Al/Ru-terminated RuAl(110) with one Ru atom in the outermost plane replaced by Mo / RPBE on rescaled rev-vdW-DF2 geometries (remark: the same calculation in rev-vdW-DF2 missed its lab check on pure metals) / substitutional energy of Mo at the Ru site (μ_Mo and μ_Ru from the pure solids) 0.69 eV / solute segregation energy (zero at the corresponding site 4.2 Å deep, negative where this site is more stable) -0.36 eV
Si-terminated (021) surface of C49-TiSi2 containing one Nb-on-Ti point defect at a depth of 4.2 Å, cell axes ordered a < c < b / BEEF-vdW on rescaled rev-vdW-DF2 geometries (remark: the same calculation in rev-vdW-DF2 missed its lab check on pure metals; the real surface would probably be partly covered by its own adatoms) / substitutional energy of Nb at the Ti site (μ_Nb and μ_Ti from the pure solids) 0.19 eV / solute segregation energy (zero at the corresponding site 4.5 Å deep, negative where this site is more stable) -0.07 eV
Nb_W substitutional defect in amorphous W50Si20N30, average over sites / RPBE on r2SCAN geometries (remark: not checked against measurements; a learned potential made the glass) / substitutional energy with respect to bulk niobium and bulk tungsten -1.14 eV
Zn_W substitutional defect in amorphous W4N, average over sites / PBEsol on r2SCAN geometries (remark: not checked against measurements; a learned potential made the glass) / substitutional energy with respect to bulk zinc and bulk tungsten 0.45 eV
Zn_W substitutional defect in amorphous W64B20N16, average over sites / PBEsol on r2SCAN geometries (remark: not checked against measurements; a learned potential made the glass) / substitutional energy with respect to bulk zinc and bulk tungsten 1.01 eV
one Ti atom filling a single Zr vacancy 1.1 Å beneath the Si-terminated (021) facet of ZrSi2, axes c < a < b / r2SCAN+rVV10 on rescaled rev-vdW-DF2 geometries (remark: the same calculation in rev-vdW-DF2 missed its lab check on pure metals) / substitutional energy of Ti at the Zr site (μ_Ti and μ_Zr from the pure solids) 0.56 eV / solute segregation energy (zero at the corresponding site 4.6 Å deep, negative where this site is more stable) -0.03 eV
Sc in place of one Si atom 1.9 Å below the Si-terminated TaSi2(10-12) surface / rev-vdW-DF2 (remark: this method missed its lab check on pure metals) / substitutional energy of Sc at the Si site (μ_Sc and μ_Si from the pure solids) 1.58 eV / solute segregation energy (zero at the corresponding site 4.2 Å deep, negative where this site is more stable) 0.33 eV
Y on Ta's site in amorphous TaB2, mean over sites / PBEsol on r2SCAN geometries (remark: not checked against measurements; a learned potential made the glass) / substitutional energy with respect to bulk yttrium and bulk tantalum 0.40 eV
Ir_Co defect 0.2 Å beneath the Al/Co-terminated (110) surface of CoAl / rev-vdW-DF2 (remark: this method missed its lab check on pure metals) / substitution energy ΔE_sub (Ir source: solid Ir, Co sink: bulk ferromagnetic Co) -0.92 eV / solute segregation energy (zero at the corresponding site 4.1 Å deep, negative where this site is more stable) -0.35 eV
single substitutional Co impurity in the surface plane of Cu(100) / rev-vdW-DF2 (remark: this method missed its lab check on pure metals) / ΔE_subst with ferromagnetic Co(s) as source and Cu(s) as sink 1.08 eV
TiN(100) with Al in place of one N atom 2.1 Å below the surface / r2SCAN+rVV10 on rescaled rev-vdW-DF2 geometries (remark: the same calculation in rev-vdW-DF2 missed its lab check on pure metals; metastable, as a structure with a displaced host atom lies over 1 eV lower) / substitutional energy of Al in place of N (Al from bulk Al, N to NH3 gas − 3/2 H2) 8.07 eV
single Sc-for-Al substitution 4.3 Å under the mixed Al–Rh termination of RhAl(110) / RPBE on rescaled rev-vdW-DF2 geometries (remark: the same calculation in rev-vdW-DF2 missed its lab check on pure metals) / substitutional energy of Sc at the Al site (μ_Sc and μ_Al from the pure solids) 0.23 eV
substitutional Pd at the Si site 4.2 Å below the Si-terminated (011) surface of MnP-type RhSi, cell edges b₀ < a₀ < c₀ / RPBE on rescaled rev-vdW-DF2 geometries (remark: the same calculation in rev-vdW-DF2 missed its lab check on pure metals) / substitutional energy of Pd at the Si site (μ_Pd and μ_Si from the pure solids) 2.94 eV
Na_Ta substitutional defect in amorphous Ni50Ta50, average over sites / r2SCAN (remark: not checked against measurements; a learned potential made the glass; only 2 sites gave a value) / substitutional energy with respect to bulk sodium and bulk tantalum 2.62 eV
substitutional Mg at a lattice site 4.5 Å below the stepped Rh(211) surface / RPBE on rescaled rev-vdW-DF2 geometries (remark: the same calculation in rev-vdW-DF2 missed its lab check on pure metals) / substitutional energy of Mg at the Rh site (μ_Mg and μ_Rh from the pure solids) -0.62 eV
Ni substituting for one N atom 2.4 Å below the N-terminated (10-11) surface of TaN in the ε phase / rev-vdW-DF2 (remark: this method missed its lab check on pure metals) / substitution energy (Ni taken from ferromagnetic solid Ni, N returned to gaseous NH3 minus 3/2 H2) 4.79 eV / solute segregation energy (zero at the corresponding site 4.8 Å deep, negative where this site is more stable) -0.81 eV
Ni/Si-terminated NiSi(010) with one Si atom in the outermost plane replaced by Rh, cell edges b₀ < a₀ < c₀ / r2SCAN+rVV10 on rescaled rev-vdW-DF2 geometries (remark: the same calculation in rev-vdW-DF2 missed its lab check on pure metals) / substitutional energy of Rh at the Si site (μ_Rh and μ_Si from the pure solids) 1.07 eV / solute segregation energy (zero at the corresponding site 5.0 Å deep, negative where this site is more stable) -0.94 eV
Hf substituting for one Ni atom in the outermost layer of the ferromagnetic Ni(100) surface / r2SCAN+rVV10 on rescaled rev-vdW-DF2 geometries (remark: the same calculation in rev-vdW-DF2 missed its lab check on pure metals) / substitution energy ΔE_sub (Hf source: solid Hf, Ni sink: bulk ferromagnetic Ni) -1.72 eV / solute segregation energy (zero at the corresponding site 5.2 Å deep, negative where this site is more stable) -0.84 eV
Pt substituting for one Si atom in the outermost layer of the Mo/Si-terminated tetragonal MoSi2(110) surface / RPBE on rescaled rev-vdW-DF2 geometries (remark: the same calculation in rev-vdW-DF2 missed its lab check on pure metals) / substitutional energy of Pt at the Si site (μ_Pt and μ_Si from the pure solids) -0.64 eV / solute segregation energy (zero at the corresponding site 4.5 Å deep, negative where this site is more stable) -2.83 eV
single substitutional Ag impurity in the surface plane of Mo(111) / rev-vdW-DF2 (remark: this method missed its lab check on pure metals) / substitutional energy of Ag at the Mo site (μ_Ag and μ_Mo from the pure solids) -0.24 eV / solute segregation energy (zero at the corresponding site 5.2 Å deep, negative where this site is more stable) -2.40 eV
single Hf-for-Co substitution in the surface plane of CoSi2(110) with mixed Co/Si termination, Hf moves off-site on relaxation / r2SCAN+rVV10 on rescaled rev-vdW-DF2 geometries (remark: the same calculation in rev-vdW-DF2 missed its lab check on pure metals) / substitution energy ΔE_sub (Hf source: solid Hf, Co sink: bulk ferromagnetic Co) 0.22 eV / solute segregation energy (zero at the corresponding site 3.8 Å deep, negative where this site is more stable) -2.03 eV
Sn on Zr's site in amorphous Cu50Zr50, mean over sites / r2SCAN (remark: not checked against measurements; a learned potential made the glass; only 1 site gave a value) / substitutional energy with respect to bulk tin and bulk zirconium -0.59 eV
single iridium atom substituted into the titanium lattice 2.2 Å beneath the (0001) face / RPBE on rescaled rev-vdW-DF2 geometries (remark: the same calculation in rev-vdW-DF2 missed its lab check on pure metals; magnetic, but relaxed without spin) / substitutional energy of Ir at the Ti site (μ_Ir and μ_Ti from the pure solids) -1.32 eV / solute segregation energy (zero at the corresponding site 4.5 Å deep, negative where this site is more stable) 0.04 eV
Pd in place of one Si atom 0.4 Å below the Sc-terminated ScSi(010) surface, axes c < a < b / RPBE on rescaled rev-vdW-DF2 geometries (remark: the same calculation in rev-vdW-DF2 missed its lab check on pure metals) / substitutional energy of Pd at the Si site (μ_Pd and μ_Si from the pure solids) 0.18 eV
one iridium atom replacing titanium at a lattice site 1.3 Å below the terminating aluminum layer of the gamma-phase TiAl (110) surface, hkl relative to the axes of the 4-atom unit cell / RPBE on rescaled rev-vdW-DF2 geometries (remark: the same calculation in rev-vdW-DF2 missed its lab check on pure metals) / substitutional energy of Ir at the Ti site (μ_Ir and μ_Ti from the pure solids) -1.04 eV / solute segregation energy (zero at the corresponding site 4.2 Å deep, negative where this site is more stable) -0.52 eV
Sn_W substitutional defect in amorphous W39Si23N38, average over sites / r2SCAN (remark: not checked against measurements; a learned potential made the glass) / substitutional energy with respect to bulk tin and bulk tungsten 1.45 eV
single S-for-Si substitution 0.7 Å under the mixed Si–Ti termination of TiSi(210), setting with a > c > b / r2SCAN+rVV10 on rescaled rev-vdW-DF2 geometries (remark: the same calculation in rev-vdW-DF2 missed its lab check on pure metals) / reaction energy for substituting S for Si, consuming H2S(g) and releasing H2(g) and Si(s) -0.47 eV / solute segregation energy (zero at the corresponding site 5.0 Å deep, negative where this site is more stable) -0.69 eV
one palladium atom incorporated in delta-phase Ni2Si at the silicon lattice site 3.5 Å below the (100) surface terminated by nickel, cell edges b₀ < a₀ < c₀ / RPBE on rescaled rev-vdW-DF2 geometries (remark: the same calculation in rev-vdW-DF2 missed its lab check on pure metals; the clean slab may be magnetic) / substitutional energy of Pd at the Si site (μ_Pd and μ_Si from the pure solids) 2.09 eV
Ge_Ru substitutional defect in amorphous Ru46W28N26, average over sites / RPBE on r2SCAN geometries (remark: not checked against measurements; a learned potential made the glass; only 2 sites gave a value) / substitutional energy with respect to bulk germanium and bulk ruthenium -0.07 eV
K_Nb substitutional defect in amorphous NbN, average over sites / RPBE on r2SCAN geometries (remark: not checked against measurements; a learned potential made the glass) / substitutional energy with respect to bulk potassium and bulk niobium 3.77 eV
one Ir atom filling a single Ta vacancy 1.3 Å beneath the Al-terminated (110) facet of Al3Ta / RPBE on rescaled rev-vdW-DF2 geometries (remark: the same calculation in rev-vdW-DF2 missed its lab check on pure metals) / substitutional energy of Ir at the Ta site (μ_Ir and μ_Ta from the pure solids) -0.01 eV / solute segregation energy (zero at the corresponding site 4.0 Å deep, negative where this site is more stable) 0.17 eV
single niobium atom substituted into the iridium lattice 1.8 Å beneath the (100) face / BEEF-vdW on rescaled rev-vdW-DF2 geometries (remark: the same calculation in rev-vdW-DF2 missed its lab check on pure metals; the real surface reconstructs, unlike this one) / substitutional energy of Nb at the Ir site (μ_Nb and μ_Ir from the pure solids) -2.24 eV / solute segregation energy (zero at the corresponding site 3.8 Å deep, negative where this site is more stable) -0.51 eV